First-principles data

Compound & Space group & Method & Remark & Result \\
\hline
Ag2MgGeS4 & I-4 & r²SCAN & signs depend on the cell's orientation & d$_{14}$ 18.8 pC/N; d$_{15}$ -3.5 pC/N; d$_{31}$ -2.2 pC/N; d$_{36}$ 7.2 pC/N \\
GaMnO$_6$Ta & P4$_2$nm, #102 & r2SCAN+U and HSE06 & signs depend on the cell's orientation & d$_{15}$ -3.2 pC/N; d$_{31}$ -0.9 pC/N; d$_{33}$ 0.9 pC/N \\
Bi$_2$Pt$_4$Sb$_2$Ti$_3$ & I-42m, #121 & r²SCAN & signs depend on the cell's orientation & d$_{14}$ -7.2 pC/N; d$_{36}$ -6.1 pC/N \\
B$_6$Ba$_3$F$_2$O$_{11}$ & P2$_1$, #4 & r²SCAN & signs depend on the cell's orientation & d$_{14}$ 2.1 pC/N; d$_{16}$ -5.2 pC/N; d$_{21}$ 1.7 pC/N; d$_{22}$ 0.9 pC/N; d$_{23}$ -3.0 pC/N; d$_{25}$ -1.2 pC/N \\
MnSe$_4$TiV & Cm, #8 & r2SCAN+U and PBEsol+U & signs depend on the cell's orientation & d$_{31}$ -2.1 pC/N; d$_{32}$ -3.2 pC/N; d$_{33}$ 3.7 pC/N; d$_{35}$ 10.8 pC/N \\
BaMgPSbSr & Cmc2$_1$, #36 & r2SCAN+rVV10 and r2SCAN & signs depend on the cell's orientation & d$_{15}$ -0.7 pC/N; d$_{24}$ 25.0 pC/N; d$_{31}$ -5.7 pC/N; d$_{32}$ 14.8 pC/N; d$_{33}$ -5.3 pC/N \\
monoclinic Bi(HSeO$_3$)(SeO$_3$) & Cc & r2SCAN+rVV10 and r2SCAN & signs depend on the cell's orientation & d$_{31}$ 4.6 pC/N; d$_{32}$ -0.3 pC/N; d$_{33}$ 4.0 pC/N; d$_{35}$ 7.7 pC/N \\
KLaS$_4$Si & P2$_1$, #4 & r2SCAN+rVV10 and r2SCAN & signs depend on the cell's orientation & d$_{14}$ -1.4 pC/N; d$_{16}$ -2.9 pC/N; d$_{21}$ 0.3 pC/N; d$_{22}$ 24.9 pC/N; d$_{23}$ -6.6 pC/N; d$_{25}$ -4.2 pC/N \\
B$_3$Ca$_4$LaO$_{10}$ & Cm, #8 & r²SCAN & signs depend on the cell's orientation & d$_{11}$ 2.4 pC/N; d$_{12}$ 2.7 pC/N; d$_{13}$ -3.5 pC/N; d$_{15}$ 7.6 pC/N; d$_{24}$ 7.8 pC/N; d$_{26}$ 17.3 pC/N \\
O$_3$TiV & R3c, #161 & r2SCAN+U and HSE06 & signs depend on the cell's orientation & d$_{15}$ -26.1 pC/N; d$_{22}$ -3.0 pC/N; d$_{31}$ -1.7 pC/N; d$_{33}$ -5.6 pC/N \\
B3 BeSe & - & r²SCAN & signs depend on the cell's orientation & d$_{14}$ -3.8 pC/N \\
CoGeLi$_2$S$_4$ & Pc, #7 & r2SCAN and HSE06 & signs depend on the cell's orientation & d$_{31}$ -1.0 pC/N; d$_{32}$ 1.3 pC/N; d$_{33}$ -0.2 pC/N; d$_{35}$ 2.2 pC/N \\
SSb$_2$Se$_2$ & R3m, #160 & r2SCAN+rVV10 and r2SCAN & signs depend on the cell's orientation & d$_{15}$ -45.6 pC/N; d$_{22}$ 33.9 pC/N; d$_{31}$ 0.5 pC/N; d$_{33}$ -8.8 pC/N \\
Ba$_3$F$_{16}$Mg$_4$Sr & Cm, #8 & r²SCAN & signs depend on the cell's orientation & d$_{11}$ 12.8 pC/N; d$_{12}$ 5.6 pC/N; d$_{13}$ -20.7 pC/N; d$_{15}$ 5.6 pC/N; d$_{24}$ 1.1 pC/N; d$_{26}$ 2.6 pC/N \\
Bi$_2$NiO$_6$Y & R3, #146 & r2SCAN+U and HSE06 & signs depend on the cell's orientation & d$_{11}$ -23.8 pC/N; d$_{14}$ -22.3 pC/N; d$_{15}$ -13.0 pC/N; d$_{22}$ -12.1 pC/N; d$_{31}$ -6.5 pC/N; d$_{33}$ 6.7 pC/N \\
InGeNbO6 & P42nm & r²SCAN & signs depend on the cell's orientation & d$_{15}$ 6.8 pC/N; d$_{31}$ 1.0 pC/N; d$_{33}$ 0.4 pC/N \\
B$_2$S$_5$Sr$_2$ & P1, #1 & r2SCAN+rVV10 and r2SCAN & signs depend on the cell's orientation & d$_{31}$ 8.8 pC/N; d$_{32}$ -5.8 pC/N; d$_{33}$ -6.3 pC/N; d$_{34}$ -2.5 pC/N; d$_{35}$ -4.8 pC/N; d$_{36}$ -7.8 pC/N \\
Gd$_3$Lu$_5$O$_{12}$ & P1, #1 & r2SCAN and HSE06 & signs depend on the cell's orientation & d$_{21}$ -0.1 pC/N; d$_{22}$ -0.1 pC/N; d$_{23}$ 0.3 pC/N; d$_{24}$ 0.1 pC/N; d$_{25}$ 0.1 pC/N; d$_{26}$ 0.3 pC/N \\
OSrTeZn & P6$_3$mc, #186 & r²SCAN & signs depend on the cell's orientation & d$_{15}$ 15.4 pC/N; d$_{31}$ 1.5 pC/N; d$_{33}$ -0.2 pC/N \\
Al$_2$CTe & I-42d, #122 & r²SCAN & signs depend on the cell's orientation & d$_{14}$ 1.6 pC/N; d$_{36}$ 4.4 pC/N \\
Ge$_2$Se$_3$Sn & P3m1, #156 & r2SCAN+rVV10 and r2SCAN & signs depend on the cell's orientation & d$_{15}$ -203 pC/N; d$_{22}$ -75.2 pC/N; d$_{31}$ 25.5 pC/N; d$_{33}$ -123 pC/N \\
MoO(PO4) & Cc & r2SCAN+U and HSE06 & signs depend on the cell's orientation & d$_{11}$ 1.0 pC/N; d$_{12}$ -3.0 pC/N; d$_{13}$ 7.3 pC/N; d$_{15}$ 11.3 pC/N; d$_{24}$ -0.3 pC/N; d$_{26}$ -0.1 pC/N \\
AgInTeSe & Cc & r2SCAN+rVV10 and r2SCAN & signs depend on the cell's orientation & d$_{11}$ -1.2 pC/N; d$_{12}$ 1.2 pC/N; d$_{13}$ 0.5 pC/N; d$_{15}$ -10.3 pC/N; d$_{24}$ 10.2 pC/N; d$_{26}$ 3.5 pC/N \\
Al$_2$SrTe$_4$ & I422, #97 & r2SCAN+rVV10 and r2SCAN & signs depend on the cell's orientation & d$_{14}$ -3.6 pC/N \\
LiAlSi2O6·H2O & P1 & r²SCAN & signs depend on the cell's orientation & d$_{31}$ -0.4 pC/N; d$_{32}$ 1.3 pC/N; d$_{33}$ -0.7 pC/N; d$_{34}$ -0.2 pC/N; d$_{35}$ -0.7 pC/N; d$_{36}$ 3.9 pC/N \\
Ba4OBr6 & P63mc & r2SCAN+rVV10 and r2SCAN & signs depend on the cell's orientation & d$_{15}$ 1.7 pC/N; d$_{31}$ 4.1 pC/N; d$_{33}$ -11.2 pC/N \\
BKMgO$_3$ & P2$_1$3, #198 & r²SCAN & signs depend on the cell's orientation & d$_{14}$ 3.0 pC/N \\
B$_4$GeO$_7$ & Pmn2$_1$, #31 & r²SCAN & signs depend on the cell's orientation & d$_{15}$ 3.2 pC/N; d$_{24}$ 7.9 pC/N; d$_{31}$ 0.9 pC/N; d$_{32}$ 2.4 pC/N; d$_{33}$ 0.8 pC/N \\
wurtzite-stannite Cu$_2$GeS$_4$Zn & - & r²SCAN & signs depend on the cell's orientation & d$_{15}$ -1.4 pC/N; d$_{24}$ -1.1 pC/N; d$_{31}$ -0.5 pC/N; d$_{32}$ -1.2 pC/N; d$_{33}$ 1.4 pC/N \\
Mg$_2$N$_3$Ta & Cmc2$_1$, #36 & r²SCAN & signs depend on the cell's orientation & d$_{15}$ -2.4 pC/N; d$_{24}$ -2.8 pC/N; d$_{31}$ -7.4 pC/N; d$_{32}$ -11.1 pC/N; d$_{33}$ 24.5 pC/N \\
NiRuSb$_2$Ti$_2$ & I-42d, #122 & r²SCAN & signs depend on the cell's orientation & d$_{14}$ 15.3 pC/N; d$_{36}$ 16.7 pC/N \\
Ba$_2$Ga$_2$O$_7$Si & P2$_1$, #4 & r²SCAN & signs depend on the cell's orientation & d$_{34}$ -0.3 pC/N; d$_{36}$ 3.7 pC/N \\